Calculated properties

Task: estimate the PBEsol result for rhombohedral Ga3Al2PSb4 (R3m, no. 160).
Answer: volume 27 Å³/atom

Q: What does r2SCAN give for rhombohedral Zr3N2 (R-3c, no. 167)?
A: The volume is 14 Å³/atom.

Q: What does r2SCAN+D3(BJ) give for monoclinic TaPt2Se2S3Te (Cm, no. 8)?
A: The volume is 21 Å³/atom.

Q: What does LDA give for Ta2WSiC4 (P3m1)?
A: The volume is 13 Å³/atom.